Computed values

We ran binary-encounter-Bethe (BEB) theory on Hartree-Fock orbitals with an ωB97M-V threshold on gaseous Mo(OMe)3 (name: trimethoxomolybdenum) (remark: not checked against measurements) and found that its total electron impact ionisation cross-section at 8 eV is 0.0369 Å², its total electron impact ionisation cross-section at 10 eV is 0.349 Å², its total electron impact ionisation cross-section at 12 eV is 0.780 Å² and its total electron impact ionisation cross-section at 15 eV is 2.25 Å².
We ran DD-r2SCAN on a F<sub>i</sub>-S<sub>O</sub> pair in α-quartz SiO<sub>2</sub> (P3<sub>2</sub>21) (most favourable atomic arrangement for each defect charge) (remark: the supercell may bias an open shell's anisotropy; not checked against measurements) and found that its P<sub>min</sub> (q = 0), lowest principal value of the elastic dipole tensor P<sub>ij</sub> (P > 0 for expansion) is 4.0 eV, its intermediate eigenvalue of the elastic dipole tensor in charge state 0 (positive for lattice expansion) is 8.5 eV and its P<sub>1</sub> in the 0 charge state (elastic dipole principal values ordered P<sub>1</sub> ≥ P<sub>2</sub> ≥ P<sub>3</sub>, positive for dilatation of the crystal) is 16.3 eV.
When an O atom (bonded to 2 Ga and 1 Zn at 1.80 to 2.00 Å) in amorphous InGaZnO<sub>4</sub> generated with a cooling rate of 3 K/ps (quenched structure 6, no defects) is calculated with r2SCAN with semicore states (remark: such values missed their lab check; a learned potential made the glass), the C_Q (e²qQ/h) of ¹⁷O is 5.40 MHz.
When a Ti<sub>Mg</sub>-F<sub>O</sub> pair in MgO (charge 0, spin 3/2, about Cs symmetry, nucleus: Ti with 5 O at 2.22 to 2.23 Å and 1 F at 2.28 Å, part of the defect and with the most spin) is calculated with DD-PBE0 on HSE06 geometries (remark: transition-metal guests' couplings missed their lab check; the orbital term is left out, and may be large), the axial component of the ⁴⁷Ti hyperfine tensor, (A∥ − a<sub>iso</sub>)/2 is -1.21 MHz.
We ran r²SCAN on Si-vacancy-assisted migration of Si-site S in 3C-SiC (path: the lowest for long-range travel, charge +1) (remark: not checked against measurements) and found that its migration barrier E<sub>m</sub> is 5.62 eV, its migration volume ΔV<sub>m</sub> = ∂E<sub>m</sub>/∂P is 7.5 Å3, its biaxial strain sensitivity of the activation energy for migration, (001) plane, tension positive, signed minimum over orientations is -281 meV/%, its rate of change of the diffusion barrier with equibiaxial tensile strain in the (001) plane, highest value over orientations is 129 meV/%, its lowest (signed) strain coefficient of the migration energy among orientations, under uniaxial tension along [110] is -168 meV/% and its upper limit over orientations of the slope of hopping barrier versus tensile strain, uniaxial loading along [110] is 145 meV/%.
We ran r²SCAN on a Zn atom (bonded to 4 O; 2.65 Å from the defect) at interstitial H (charge +1; as a hydroxyl; nearest metals Zn at 2.4 Å, Zn at 2.4 Å, Zn at 2.6 Å, Ga at 2.8 Å and Zn at 2.8 Å) in amorphous InGaZnO_x (In/Ga/Zn molar ratio 1/3/6) (remark: such values missed their lab check; a learned potential made the glass; includes a lasting rearrangement of the glass) and found that its ⁶⁷Zn NMR quadrupolar coupling parameter C_Q is -18.2 MHz and its electric field gradient asymmetry parameter is 0.83.
When an O atom (bonded to 2 In and 1 Ga; to 3 In and 1 Ga without the defect; 3.28 Å from the defect) at interstitial H (charge -1; as H on metal; nearest metals In at 1.8 Å, In at 2.1 Å, Zn at 3.0 Å, In at 3.1 Å and In at 3.4 Å) in amorphous InGaZnO_x (In/Ga/Zn molar ratio 4/1/1) is calculated with LAK on r2SCAN geometries (remark: such values missed their lab check; a learned potential made the glass; usually not the lowest form at this charge), the C_Q (e²qQ/h) of ¹⁷O is 3.50 MHz.
When an ordered monolayer of the carboxylic acid C13H23F3O2 (R-COOH → RCOO* + ½ H2, R = 12,12,12-trifluorododecyl) on bare Ta(110) substrate (4.35 molecules/nm², 1 per cell) is calculated with optB88-vdW on rev-vdW-DF2 geometries (remark: not checked against measurements; a carboxylate has bent over, and binds through its carbon too), the reaction energy per molecule relative to the uncoated surface and gas-phase molecules (negative = favorable) is -4.73 eV.
We ran DD-PBE0 on HSE06 geometries on a P<sub>Si</sub>-Al<sub>Si</sub> pair in tetragonal ZrSiO<sub>4</sub> (I4<sub>1</sub>/amd) (charge +1, spin 1/2, about Cs symmetry, nucleus: Al with 4 O at 1.71 to 1.81 Å, part of the defect, 1.81 Å from the atom with the most spin) and found that its ∫(ρ↑ − ρ↓) dV over the atom's Voronoi cell is -0.005 electrons.
We ran r2SCAN+rVV10 on the band of the antisymmetric Ru-N stretch of N bonded to two C and two Ru (mixed with the skeletal bend at N bonded to two C and two Ru; one mode per cell) at the reacting site after the step NMe2* → MeN=CH2* + H* (earlier: NMe2 is adsorbed alone) on bare Ru(0001) (1.0 nm² cell) (remark: not checked against measurements; the product may have lower forms) and found that its IR intensity per cell with the field normal to the surface is 0.0 km/mol.
We ran r2SCAN+rVV10 with HSE06 band edges on a Pt<sub>i</sub> center in cristobalite-like GeSe<sub>2</sub> (I-42d) (atoms exchanged with reservoirs of the pure elements) (remark: a lower state may be missing; not checked against measurements) and found that its midgap formation energy is 0.80 eV and its favoured charge state with the Fermi energy at the middle of the band gap is 0.00 e.
We ran LAK on r2SCAN geometries on an O atom (bonded to 1 In and 2 Zn at 1.91 to 1.99 Å) in amorphous In-Ga-Zn oxide (In:Ga:Zn = 1:4:1) (defect-free, quenched sample 3) (remark: such values missed their lab check; a learned potential made the glass) and found that its C_Q (e²qQ/h) of ¹⁷O is 5.31 MHz.
We ran r2SCAN on r2SCAN+rVV10 geometries on the adsorbed product of the step O-H* + TiCl4 → O-TiCl3* + HCl on Si0.5Ge0.5(100), with OH on each dimer's Si and H on its Ge, on alternate sides of the row (coverage 0.82 per nm²) (remark: one random arrangement of the alloy; the product may have lower forms) and found that its change in the vacuum energy level from the adsorbate-free to the adsorbate-covered surface is 0.57 eV.
When V-for-Ta substitution in amorphous Ru<sub>37</sub>Ta<sub>37</sub>N<sub>26</sub> (averaged over the different sites) is calculated with PBEsol on r2SCAN geometries (remark: not checked against measurements; a learned potential made the glass; only 2 sites gave a value), the substitutional energy with respect to bulk vanadium and bulk tantalum is 0.37 eV.
We ran DD-r2SCAN on a F<sub>i</sub>-Ca<sub>Hf</sub> pair in monoclinic HfO<sub>2</sub> (P2<sub>1</sub>/c) (total magnetic moment 0 μB for q = -1 and 1 μB for q = -2) (remark: the same atoms are lower as another defect; a lower electronic state was found; it has rearranged away from the named sites; one charge is never the lowest (negative U); such values missed their lab check) and found that its vertical electron photoionization energy of the defect in charge state -2 is 6.53 eV.
When a Tc<sub>Ti</sub> center in rutile TiO<sub>2</sub> (charge +2, spin 1/2, about C2 symmetry, nucleus: O with 3 Ti at 1.93 to 1.97 Å, 5.45 Å from the atom with the most spin, mean of 4 alike) is calculated with HSE, the ¹⁷O A-tensor eigenvalue of smallest magnitude is -1.57 MHz, the ¹⁷O principal hyperfine coupling constant (middle by magnitude) is -1.60 MHz, the ¹⁷O HFC principal value A<sub>ii</sub> (greatest in magnitude) is -1.86 MHz and the core contribution to the ¹⁷O Fermi contact term is -0.03 MHz.
We ran LAK on r2SCAN geometries on an O atom (bonded to 2 Ga at 1.80 to 1.82 Å) in amorphous Ga-Zn oxide (Ga:Zn = 2:1) (defect-free, quenched sample 8) (remark: such values missed their lab check; a learned potential made the glass) and found that its C_Q (e²qQ/h) of ¹⁷O is 4.86 MHz.
We ran rev-vdW-DF2 on MoO<sub>2</sub>I<sub>2</sub> on Al-precovered Mo(110) (14.3 Al/nm²) (surface cell area 1.12 nm²) (remark: it may split as it lands) and found that its shortest interfacial Mo–Al bond, adsorbate Mo to surface Al is 2.50 Å, its shortest interfacial I–Al bond, adsorbate I to surface Al is 2.99 Å, its shortest interfacial O–Al bond, adsorbate O to surface Al is 1.82 Å, its longest Mo-I bond length in the adsorbate is 2.80 Å and its longest Mo-O bond length in the adsorbate is 2.26 Å.
We ran harmonic transition-state theory on r2SCAN+rVV10//rev-vdW-DF2 on the reaction TiI4* → TiI3* + I* on Al-terminated Al3Ti(110) precovered with 5.7 C2H5 per nm² (1.4 nm² cell) (remark: the same calculation in rev-vdW-DF2 missed its lab check on clean surfaces' barriers; the saddle has no imaginary mode on a rigid slab; the program warned about an electronic state; the layer rearranges into a higher form than its reference, and a lower one may exist; may be too fast, as any rise to the separated fragments isn't counted) and found that its log₁₀ of the forward rate constant k<sub>f</sub> (s⁻¹) at 200 °C is 4.5, its log₁₀ of the forward rate constant k<sub>f</sub> (s⁻¹) at 300 °C is 5.8, its log₁₀ of the forward rate constant k<sub>f</sub> (s⁻¹) at 400 °C is 6.8 and its log10 of the probability of reaction per impinging gas molecule at 300 °C, provided the layer does not block it is -7.4.
We ran r2SCAN+rVV10 on the WSi<sub>2</sub>(110)/w-Al<sub>0.86</sub>Sc<sub>0.14</sub>N(0001)/WSi<sub>2</sub>(110) heterostructure under short-circuit boundary conditions (8 cation planes thick, ordered alloy with zigzag chains of the rarer cation, tetragonal WSi2 strained to fit the film, abrupt single-domain model, at the interface that the polarization points away from) (remark: not checked against measurements; the electrode is strained by up to 7.7%; an electrode reconstructed) and found that its out-of-plane separation Δz between the film's outermost cations and the electrode's terminating plane is 2.64 Å, its vertical buckling in the electrode's terminating layer at the interface is 1.18 Å, its area-normalized Bader charge of the adjacent half-electrode is 4.83 e/nm², its mean QTAIM charge of the outermost N atoms in the film is -2.23 e and its largest outward offset of the film's N from its terminal cation layer is 0.76 Å.
When germanium-doped cubic BN (space group F-43m), 1.56% N-site substitution, 1.3×10²¹ cm⁻³ (periodic dopant array, charge state q = 0, cell fixed to the undoped r2SCAN lattice, local symmetry 3m, no SOC) is calculated with LAK on r2SCAN geometries (remark: not checked against measurements; another form is close in energy, and other methods may prefer it), the calculated mean energy of the lowest minority-spin Ge p level in the gap (above the valence band edge) is 1.89 eV, the calculated bottom of the lowest minority-spin Ge p level in the gap (above the valence band edge) is 1.72 eV, the calculated top of the lowest minority-spin Ge p level in the gap (above the valence band edge) is 2.13 eV, the filling of the lowest minority-spin Ge p level in the gap is 100 % and the share on Ge of the lowest minority-spin Ge p level in the gap is 35 %.
We ran HSE on an O<sub>F</sub> center in rutile MgF<sub>2</sub> (P4<sub>2</sub>/mnm) (remark: the carriers may be the host's own; a charge may not be stable; a further charge may be stable; not checked against measurements) and found that its maximum stable charge state, q<sub>max</sub> is 3 e.
When Ir migration by the vacancy mechanism in Ti (P63/mmc) (on Ti's site, paired with a vacancy of Ti) is calculated with r²SCAN (remark: not checked against measurements), the vacancy–solute binding energy, positive for attraction is 0.36 eV.
When an O atom (bonded to 3 In and 1 Ga; 3.79 Å from the defect) at interstitial H (charge -1; as a hydroxyl; nearest metals Ga at 2.3 Å, Ga at 2.4 Å, In at 2.8 Å, In at 3.0 Å and In at 3.1 Å) in amorphous In-Ga oxide (In:Ga = 3:1) is calculated with HSE06 on r2SCAN geometries (remark: such values missed their lab check; a learned potential made the glass; it may ionize in a larger cell; metals trap two of the electrons, and in HSE06 such forms are almost never as stable as charge +1), the C_Q (e²qQ/h) of ¹⁷O is -3.29 MHz.